First-principles data

With r2SCAN+rVV10, we obtain for rhombohedral Ca2C6P [R-3m] a crystallographic density Dx of 2.47 g/cm^3, a signed distance to the hull of all other phases (positive above) of 45 meV atom⁻¹, a cohesive energy of 6.38 eV/atom and a DOS at the Fermi level of 0.27 per eV per atom. Calculations on LiMnF4 [C2/m] with r2SCAN+rVV10 yield a crystallographic density Dx of 3.61 g/cm^3, a signed distance to the hull of all other phases (positive above) of 6 meV atom⁻¹ and a cohesive energy of 4.44 eV/atom. With DFT (PBE), we obtain for cubic Fe2NiGa [F-43m] a crystallographic density Dx of 8.36 g/cm^3, a signed distance to the hull of all other phases (positive above) of 32 meV atom⁻¹, a cohesive energy of 4.47 eV/atom and a DOS at the Fermi level of 0.51 per eV per atom. With r2SCAN+D4, we obtain for demicheleite-(Br) (BiSBr) a crystallographic density Dx of 6.40 g/cm^3 and a signed distance to the hull of all other phases (positive above) of -35 meV atom⁻¹. As measured, BiSBr (Pnma) has a density of 6.83 g/cm³ (298 K, X-ray). Calculations on hexagonal V5Ga4 [P63/mcm] with DFT (PBE) yield a crystallographic density Dx of 6.97 g/cm^3, a signed distance to the hull of all other phases (positive above) of 23 meV atom⁻¹, a cohesive energy of 4.34 eV/atom and a DOS at the Fermi level of 0.51 per eV per atom. Calculations on cubic Mn3GeH [Pm-3m] with r2SCAN meta-GGA yield a crystallographic density Dx of 6.96 g/cm^3, a signed distance to the hull of all other phases (positive above) of -13 meV atom⁻¹, a cohesive energy of 3.32 eV/atom and a DOS at the Fermi level of 0.36 per eV per atom. Calculations on monoclinic MgFe4MoO8 [C2/m] with r2SCAN+U yield a crystallographic density Dx of 5.07 g/cm^3 and a signed distance to the hull of all other phases (positive above) of 11 meV atom⁻¹. Calculations on cubic Cs3Sb with r2SCAN meta-GGA yield a crystallographic density Dx of 4.41 g/cm^3, a signed distance to the hull of all other phases (positive above) of 7 meV atom⁻¹ and a cohesive energy of 1.67 eV/atom. Experiment gives it a density of 4.4 g/cm³ (cubic).